Calculated properties

SrB₂F₈ (space group C2/m), substitutional Al impurity at the B site, 1 of 8 replaced | HSE06 hybrid DFT (remark: doubtful: it includes the strain energy of another functional's geometry) | substitution energy E_sub: -1.94 eV
In₂GaP₂Sb (space group Cm), substitutional Mg impurity at the In site (next to 3 P and 1 Sb), 1 of 12 replaced | HSE06 hybrid DFT | substitution energy E_sub: -0.14 eV
FeCu₃O₆ (space group Cmmm), substitutional N impurity at the O site (4-fold site), 1 of 18 replaced | DFT (PBEsol) (remark: not the ground state; doubtful) | substitution energy E_sub: 2.88 eV
Zr₃AlN (space group Cmcm), substitutional Ta impurity at the Zr site (14-fold site), 1 of 18 replaced | optB88-vdW (remark: doubtful: it includes the strain energy of another functional's geometry) | substitution energy E_sub: 0.75 eV
Sr₄Mg₃ (space group Cmmm), substitutional Cd impurity at the Mg site, 1 of 12 replaced | HSE06 hybrid DFT | substitution energy E_sub: -0.31 eV
L12 Pd3Sn (space group Pm-3m), Fe substituting for Pd, 1 in 24 | SevenNet-l3i5 (machine-learned potential) | substitution energy E_sub: 0.96 eV
Sr₃CaHf₄O₁₂ (space group Pm), substitutional Lu impurity at the Hf site (site 2 of 2), 1 of 8 replaced | PET-OMat-S+D3(BJ) (machine-learned potential) | substitution energy E_sub: 1.73 eV
titanium monosulfide (TiS) (space group P6̄m2), substitutional O impurity at the S site, 1 of 18 replaced | HSE06 hybrid DFT (remark: doubtful: it includes the strain energy of another functional's geometry) | substitution energy E_sub: -0.46 eV